Simulation summary

With r2SCAN+rVV10, we obtain for an isolated Ga adatom on single-layer MoSe2 (remark: the program warned about an electronic state) a dTS(ad–Se), shortest, lowest-barrier hop of 2.80 angstrom, an elevation above the unadsorbed surface's outermost atom at the activated state of the easiest hop of 2.18 angstrom, a Bader partial charge at the lowest-barrier hop's transition state of 0.50 e and an absolute Hirshfeld spin moment of the adatom at the saddle point of the easiest hop of 0.23 Bohr magnetons.